Simulation summary

| Crystal | Space group | System | lab value | Theory | Unit-cell edge length a [Å] | Unit cell dimension b [Å] | c-axis length [Å] | D_calc [g/cm³] | Mean nearest-neighbor separation [Å] | Shortest center-to-vertex distance in the P coordination polyhedron [Å] |
|---|---|---|---|---|---|---|---|---|---|---|
| indium metaphosphate | Cc | +1.6% (001) biaxial strain | unstrained InP3O9 (monoclinic, Cc): density = 3.41 g/cm³ (experimental density) | GGA-PBE | 14.04 | 6.801 | 9.807 | 3.161 | 1.574 | 1.495 |